Calculated properties

## rhombohedral Ba<sub>2</sub>MgRh [R3m]
r²SCAN+rVV10 results
width of hyperbolic range: 0.00 eV
mean interband ε2 from 800 to 2500 nm: 22

## tetragonal WPt<sub>12</sub>Cu<sub>3</sub> [P4/mmm]
r²SCAN results
interband ε2 (3 eV): 17
interband ε2 (5 eV): 5.8

## triclinic KInGe<sub>2</sub>Cl<sub>8</sub> [P-1]
r²SCAN+rVV10 results
quadrupole coupling size (In): 249 MHz
highest NQR line (In): 41.4 MHz
field gradient Vzz (Ge): -14.2 ×10²¹ V/m²
field gradient's asymmetry (Ge): 0.20
quadrupole coupling size (Ge): 67.5 MHz
highest NQR line (Ge): 11.2 MHz

## MgZn2-type UNi<sub>2</sub>
r²SCAN results
magnetic moment: 0.00 μB/atom
lab value: saturation moment per atom = 0.04 μB (MgZn2 type, 4.2 K)

## tetragonal SrAu<sub>4</sub>Cd<sub>2</sub> [I4/mmm]
r²SCAN results
nearest neighbours (Cd–Cd): 2.80 Å
nearest neighbours (Au–Au): 2.82 Å
nearest neighbours (Sr–Au): 3.14 Å

## Pd5InSe [P4/mmm]
r²SCAN results
mean Bader basin volume (Pd): 16.9 Å³
mean Bader basin volume (In): 14.7 Å³
mean Bader basin volume (Se): 16.6 Å³

## W2NCl8 [P-1]
r²SCAN+U+rVV10 results
electron mass (at 6° from c): 2.1 m_e
electron mass (at 15° from the normal to the bc plane): 24 m_e

## LaYCu2Ga2 [P-3m1]
r²SCAN results
field gradient Vzz (La): -6.95 ×10²¹ V/m²
field gradient's asymmetry (La): 0.00
quadrupole coupling size (La): 34.6 MHz
highest NQR line (La): 7.41 MHz
field gradient Vzz (Y): 2.29 ×10²¹ V/m²
field gradient's asymmetry (Y): 0.00